Computed values

Compound	Symmetry	Case	Functional	Remark	Result
MnCo3Al2	P-3m1	-	HSE06	-	electronic density of states near the Fermi level (within about 0.4 eV) 0.432 states/eV per atom; electron spin polarization in an energy window around EF -31.97 %; largest on-site spin moment 3.568 Bohr magnetons
CdHgSeTe	R3m	-	N12-SX	-	theoretical largest eigenvalue gap in the neighborhood of the Fermi level 0.261 eV; theoretical energy gap between occupied and unoccupied states 0.261 eV
Ca2AgGa3Al4	P-4m2	neutral Ca interstitial, 30-atom cell	r²SCAN	-	electronic density of states near the Fermi level (within about 0.4 eV) 0.266 states/eV per atom
ZrTaSi	P4/nmm	neutral B interstitial (B_i), supercell size: 24 atoms	HSE03+SOC	-	electronic density of states near the Fermi level (within about 0.4 eV) 0.363 states/eV per atom
SrPd2P4	I4/mmm	-	PBEsol	-	second-order elastic constant C33 155.0 GPa; second-order elastic constant C44 27.83 GPa; Hill-averaged Poisson ratio 0.348; aggregate compressional wave velocity VP 5.369 km s⁻¹; polycrystalline transverse sound velocity 2.593 km s⁻¹; θD from the mean sound velocity 325.4 K
Zr3PdNiCuAl3	P-6	neutral antisite Pd on the Al sublattice (PdAl), supercell size: 27 atoms	r²SCAN	-	electronic density of states near the Fermi level (within about 0.4 eV) 0.659 states/eV per atom
Ni2AlB2	P2/m	-	PBEsol+DMFT	-	largest paramagnetic-state d-shell local moment at long times 0.000 Bohr magnetons; maximum equal-time d-shell moment 1.016 Bohr magnetons; ratio of the quasiparticle effective mass to the band mass 1.114
KYbS2	-	(11-20) film, about 8 Å thick, with Cs for the outermost K	BEEF-vdW	4f levels left out	CBM depth below vacuum 2.12 eV
In3Ga2As3Sb2	Imm2	(010) surface, 8.7 Å film	PBEsol	-	E_vac − E_VBM 4.47 eV
HfZrSSe3	P-3m1	Sc substituting for Hf, 1 in 8	rVV10	-	substitutional energy -0.07 eV
(110) IrInO4 surface	I41md	9.3 Å slab	optB88-vdW	doubtful: the gap is so narrow that the bands may be crossed or inverted	theoretical direct band gap 0.094 eV
N5S5Cl	C2/c	Se at the Cl position (SeCl), 1/4 substitution	r2SCAN+D3(BJ)	-	total magnetization of the cell 1 Bohr magnetons; largest on-site spin moment 0.597 Bohr magnetons
ordered Ge1.5Si1.5N4	P-6	Bi at the Si position (BiSi), 1/6 substitution	DD-r2SCANH	doubtful: a missing or small moment may come from starting with too little spin, or none	theoretical largest eigenvalue gap in the neighborhood of the Fermi level 1.617 eV; theoretical energy gap between occupied and unoccupied states 0.000 eV; total magnetization of the cell 0.000 Bohr magnetons; largest on-site spin moment 0.000 Bohr magnetons
(100) MgPt5Ag2 surface	I4/mmm	9.8 Å slab	WC	-	work function 4.83 eV
V4AgTe8	F-43m	(001) surface, 16.3 Å film	HSE06	doubtful: it includes the strain energy of another functional's geometry	surface energy per unit area 0.27 J m-2
(10-10) Ag5Se surface	P-62m	13.1 Å slab	rMS-RPBEl	doubtful: it includes the strain energy of another functional's geometry	surface energy per unit area 0.48 J m-2